Calculated properties

| Crystal | Space group | Case | Theory | Lowest empty d level relative to the conduction band minimum (G0W0 on top of r²SCAN+U) [eV] |
|---|---|---|---|---|
| monoclinic LiNi₃O₄ | C2/m, No. 12 | start: r²SCAN+U | spin-polarised G₀W₀@r2SCAN+U | 0.00 |